According to DFT (PBEsol), a neutral cobalt monovacancy (V_Co) in Al4Cu2Co in R-3m (supercell size: 28 atoms) has a DOS near E_F (about ±0.4 eV) of 0.478 states/eV per atom, a net spin magnetic moment per cell of 0.000 μ_B and a max. atomic spin moment m_s of 0.000 μ_B.
At the r2SCAN+D3(BJ) level, Sc3SiC in Pm-3m shows a DOS near E_F (about ±0.4 eV) of 0.416 states/eV per atom.
According to EV93, Zn3AgLa4 in P4/mmm has a DOS near E_F (about ±0.4 eV) of 1.000 states/eV per atom.
According to r2SCAN meta-GGA, BaSr15 in P4/mmm has a DOS near E_F (about ±0.4 eV) of 1.252 states/eV per atom.
According to rVV10, Sn substituting for Ta in 2H-TaSe2 in P63/mmc (1 in 8) (remark: doubtful: the cell's symmetry or starting geometry may have kept it from a lower structure) has a DOS near E_F (about ±0.4 eV) of 0.655 states/eV per atom.
According to DFT (PBEsol), iron incorporated on the bismuth sublattice (Fe_Bi) (9-fold site) in Bi3La7N2 in I4/mmm (1/6 substitution) has a DOS near E_F (about ±0.4 eV) of 0.730 states/eV per atom.
According to HSE06 hybrid DFT, a neutral magnesium monovacancy (V_Mg) in In5NiMg in P4/mmm (supercell size: 28 atoms) has a DOS near E_F (about ±0.4 eV) of 0.360 states/eV per atom.
According to r2SCAN+rVV10, a neutral chromium monovacancy (V_Cr) in Cr2WTa in Fm-3m (supercell size: 32 atoms) has a DOS near E_F (about ±0.4 eV) of 0.694 states/eV per atom.